Computed values

The ligand transfer F* + Ga(NMe2)3 → NMe2* + GaF(NMe2)2, which hands NMe2 to a top Al atom (originally bonded to 6 F) on α-AlF3(01-12) at its sixfold site (1.92 nm² cell) was studied in rev-vdW-DF2//r2SCAN+rVV10 (remark: r2SCAN+rVV10 missed its lab check on barriers; the saddle may be that of another motion), where its forward activation barrier starting from the adsorbed reactant equals 1.77 eV, its transition state energy with respect to the separated reactants equals -1.10 eV, its reverse activation barrier relative to the adsorbed products equals 0.76 eV and its Ea,overall (largest rise from any state to a later one, incl. desorption) equals 3.39 eV. Within DD-PBE0 on HSE06 geometries, the Al_Si–Al_Si complex in zircon-type ZrSiO4 (charge -1, spin 1/2, about Cs symmetry, nucleus: O with 1 Si at 1.63 Å and 2 Zr at 2.13 to 2.32 Å, 2.79 Å from the atom with the most spin, mean of 2 alike) (remark: this charge is never the stable one; the sign means little, as η is near 1) is found to have a ¹⁷O quadrupolar coupling constant CQ of 2.82 MHz. The C_N–Li_Al complex in wurtzite aluminium nitride (charge -2, C3v symmetry, local vibrational mode: the only one, mostly of atoms other than the defect's C and Li, in a phonon gap) was studied in r2SCAN (remark: its lab check passed, but had no case like this), where its harmonic isotope shift ν(¹³C) − ν(¹²C) for substitution of the defect C atom equals -0.6 cm-1. the Si–Si oxidation reaction between the HO2⁻ anion and the SiH(SiH3)2–SiH3 molecular cluster model of silicon in water (no extra waters treated explicitly, 1 molar etchant, oxidation in multiple steps) was studied in LC-ωPBE-D3(BJ)/SMD//B3LYP-D4 (remark: this method missed its lab check; the change with temperature is unreliable; with so few waters the barrier may be far off), where its common logarithm of the transition-state theory (TST) rate per bond per second in 1 molar etchant at 80 °C equals 5.5. Within r2SCAN+rVV10 on rev-vdW-DF2 geometries, an ordered monolayer of the carboxylic acid C13H10O2 (R-COOH → RCOO* + ½ H2, R = biphenyl-4-yl) on pristine Ag(111) (2-molecule cell, 3.97 molecules/nm²) (remark: not checked against measurements) is found to have an average reaction energy per adsorbate (uncoated surface and gas as reference, negative = favourable) of -1.13 eV and a WF of the uncoated surface of 4.53 eV. A N_i center in trigonal tellurium was studied in r2SCAN+rVV10 with HSE06 band edges (remark: an unsure finite-size correction; a lower state may be missing; a charge may not be stable; unreliable, as a larger cell changes the relaxation energy greatly; this method missed its lab check on levels), where its reorganization energy for electron capture by the q = 0 defect equals 0.42 eV. the elementary step (CH3)2NNH2* → CH3N(CH2)NH2* + H* on PF3-covered Ir(111) with 2.9 preadsorbed PF3 per nm² (A = 1.03 nm²) was studied in RPBE//rev-vdW-DF2, where its activation energy from the adsorbed reactant equals 1.05 eV and its change in transition-state energy from the clean surface, with both energies relative to the gas equals 0.44 eV. polar orthorhombic (Pca21) Hf0.5Zr0.5O2 with Ba on 3.12% of the cation sites and compensating vacancies on 1.56% of the O sites ((001)-oriented film at 0% biaxial strain, single Zr16Hf15BaO63 special quasirandom structure, lowest unconstrained polarization-switching path found for 32 formula units) was studied in HSE06 on r2SCAN+rVV10 geometries, where its calculated VBM–CBM gap (at the transition state) equals 5.5 eV. The Ga_In–O_i complex in cubic indium sesquioxide (energetically preferred configuration in each charge state) was studied in HSE06 (remark: the supercell may bias an open shell's anisotropy; not checked against measurements), where its hydrostatic strain-induced shift in formation energy for charge state q = +1 at ΔV/V = -1.5%, with EF at the valence band maximum equals 24 meV, its hydrostatic strain-induced shift in formation energy for charge state q = +1 at ΔV/V = +1.5%, with EF at the valence band maximum equals -27 meV, its formation energy shift for q = +1 at EF = EV under -2% in-plane biaxial strain on (001), energetically preferred orientation equals -11 meV, its formation energy shift for q = +1 at EF = EV under +2% in-plane biaxial strain on (001), energetically preferred orientation equals -52 meV, its change in defect formation energy at -1% strain under uniaxial stress along [110] for charge state +1, most favorable orientation, Fermi level at the VBM equals -30 meV and its change in defect formation energy at +1% strain under uniaxial stress along [110] for charge state +1, most favorable orientation, Fermi level at the VBM equals -56 meV. CF2 on the (0001) face of α-quartz SiO2 with 9.7 F per nm² (coverage 0.70 per nm², reacted: CF3 (with F from the surface, on Si)) was studied in HSE06-D3//r2SCAN+rVV10 (remark: not checked against measurements; other products may be lower), where its adsorption energy with surface reaction, referenced to the gas-phase molecule (exothermic negative) equals -0.82 eV. the saddle point on the gas-phase ligand-exchange path from RhCl3 + SiH3N(CH3)2 to Rh(N(CH3)2)Cl2 + SiH3Cl (along the triplet reaction coordinate) was studied in ωB97X-D3(BJ), where its length of the developing silicon–chlorine bond equals 2.16 angstrom and its Mayer bond order of the developing silicon–chlorine bond equals 0.85. Within HSE06 ΔSCF on r2SCAN geometries, the F_O–N_O complex in cubic yttrium(III) oxide (charge 0, atom: F with 4 Y at 2.31 to 2.52 Å, 4 O at 2.88 to 2.99 Å and 1 N at 2.99 Å, part of the defect) (remark: such values missed their lab check, which had only other elements) is found to have a F 1s core-level binding energy shift relative to substitutional F on the O site in charge state +1 of -0.47 eV. Within LAK on r2SCAN geometries, an O atom (bonded to 3 In; 3.25 Å from the defect) at interstitial H (charge -1; as H on metal; nearest metals Ga at 1.8 Å, In at 2.1 Å, In at 2.3 Å, In at 3.0 Å and Ga at 3.3 Å) in In-Ga-O in the amorphous phase (In:Ga at. ratio 1:1) (remark: such values missed their lab check; a learned potential made the glass; usually not the lowest form at this charge) is found to have a ¹⁷O C_Q of 4.42 MHz. a shorted FeCAP made of (001)-oriented Pca21 ZrO2 and Mo(110) electrodes (8 cation planes thick, bcc Mo strained to fit the film, abrupt single-domain model, polarization counted from cubic fluorite, with 1/2 N added for each outermost cation at its top interface) was studied in PBEsol on r2SCAN+rVV10 geometries (remark: not checked against measurements), where its average electron barrier of the two contacts, poled up minus poled down equals -0.33 eV and its up-polarity energy with respect to down polarity equals 0.06 J m-2. Within r2SCAN+rVV10, N2 on an isolated monolayer of WS2 (coverage 0.72 × 10¹⁴ cm⁻², molecular state) (remark: not checked against measurements) is found to have an adsorption energy E_ads (negative = exothermic) of -0.09 eV. An O atom (bonded to 2 In and 2 Zn; 3.87 Å from the defect) at interstitial H (charge -1; as H on metal; nearest metals In at 1.9 Å, In at 2.5 Å, In at 2.5 Å, Zn at 2.5 Å and Ga at 2.7 Å) in amorphous indium gallium zinc oxide with an atomic ratio of In:Ga:Zn = 2:1:3 was studied in r2SCAN (remark: not checked against measurements; a learned potential made the glass; usually not the lowest form at this charge; without the cell's charged background, about 0.2 eV higher per unit of positive charge; with the core hole its sign may differ), where its O 1s binding energy shift in the initial-state approximation, relative to the O mean in the pristine film equals -0.18 eV and its O 1s BE shift (initial state only, same atom, defective minus pristine) equals -0.06 eV. Within RPBE, Si in bcc W (lattice diffusion) (remark: the same calculation in r2SCAN missed its lab check) is found to have an activation enthalpy of diffusion, including any defect formation enthalpy of 4.69 eV. Interstitial lithium at the 30° Shockley partial with an arsenic core in boron monoarsenide (BAs) in #216 (Burgers vector 1/6⟨112⟩, line along ⟨110⟩, glide plane (111), core structure: glide set, with its core atoms paired along the line, one defect per 13.5 Å of line) was studied in r2SCAN, where its d_min(Li–X) in bulk, X = any neighboring atom, charge state +1 equals 2.12 angstrom and its Löwdin partial charge of Li in the bulk for the +1 charge state equals 0.77 e. An F atom (bonded to Ti of the surface) of reacted SiF4 (split into F3Si (on O and Ti) and F (on Ti)) on bare, unpassivated (101) surface of the anatase polymorph of TiO2 (at a coverage of 0.86/nm²) was studied in HSE06 ΔSCF on r2SCAN+rVV10 geometries (remark: not checked against measurements; other products may be lower), where its F 1s binding energy shift relative to F bonded to Si in gas-phase SiF4 equals -5.19 eV. a Ga vacancy near the GaN(0001)/Al2O3 interface (depth 0.8 Å in the GaN, Ga-polar (0001) face against Al2O3, interface 1) was studied in HSE06 (remark: one site in one model; shallow levels aren't counted; the defect moves or rebonds away from this site; includes a wider rearrangement of the stack), where its preferred charge state in the p-type limit (Fermi level at the GaN VBM) equals 4 e and its stable charge q at the GaN conduction-band edge Fermi level position equals -3 e. Within r2SCAN ΔSCF on r2SCAN+rVV10 geometries, a surface Si atom (bonded to 3 Si, and to W of the adsorbate; 0.2 Å below the adsorbate-free surface's top heavy atom; one of 2 alike) beside reacted WCl5 (split into Cl3W (on Si) and 2 × Cl (on Si)) on clean Si(100)-p(2×2) with buckled dimers (at a coverage of 0.85/nm²) (remark: its lab check passed, but had no case like this; other products may be lower) is found to have a Si 2p3/2 core ionization energy (relative to the vacuum level of the surface with no adsorbate, calibrated using one experimental peak) of 104.24 eV, a Si 2p3/2 core-level shift with respect to the substrate line of -0.01 eV, an initial-state contribution to the Si 2p3/2 core-level shift relative to the substrate peak of 0.15 eV and a final-state term of ΔEB(Si 2p3/2) relative to the substrate peak of -0.16 eV. an O vacancy with added H and F near the interface of amorphous Al2O3 on amorphous SiO2 (0.6 Å into the amorphous Al2O3 from interface 1) was studied in TASK (remark: one site in one model; includes a wider rearrangement of the stack; the same calculation in HSE06 missed its lab check), where its Et − Ev (+2/0), a-Al2O3 equals 2.25 eV. Within harmonic transition-state theory on rev-vdW-DF2, the reaction Si2H6* → SiH3SiH2* + H* on Ni/Si-terminated NiSi(111) precovered with 6.9 Cl per nm² (1.16 nm² cell) (remark: this method missed its lab check on clean surfaces' barriers; the layer rearranges into a higher form than its reference, and a lower one may exist; the surface itself rearranges) is found to have a log10 kb (s⁻¹ per site, unit coverages) at 300 °C of 9.0. gaseous Ta(CH2SiMe3)Cl4 (name: tetrachloro(trimethylsilylmethyl)tantalum) was studied in ωB97M-V//ωB97X-D3(BJ) (remark: not checked against measurements), where its ionization energy without geometry relaxation equals 10.26 eV, its VEA equals 2.04 eV, its adiabatic electron affinity Eea equals 2.34 eV and its vertical detachment energy of the anion equals 2.64 eV.